Calculated properties

| compound | system | functional | remark | result |
|---|---|---|---|---|
| V_N–2H complex near the Al$_{2}$SiO$_{5}$/GaN(0001) interface | d = 1.5 Å into GaN, interface 1: Ga-polar GaN(0001)/Al$_{2}$SiO$_{5}$ | HSE06 | one site in one model; the defect moves or rebonds away from this site; includes a wider rearrangement of the stack; not checked against measurements | binding energy (positive if bound) relative to 2 separate atoms of interstitial H 5.1 Å into the GaN (Fermi level at mid-gap of GaN) 0.75 eV |
| Ga vacancy plus 2 H near the interface of Al$_{2}$O$_{3}$ on GaN(0001) | d = 0.8 Å into GaN, interface 1: Ga-polar GaN(0001)/Al$_{2}$O$_{3}$ | HSE06 | one site in one model; includes a wider rearrangement of the stack; not checked against measurements | binding energy (positive if bound) relative to 2 separate atoms of interstitial H 5.1 Å into the GaN (Fermi level at the CBM of GaN) 6.12 eV |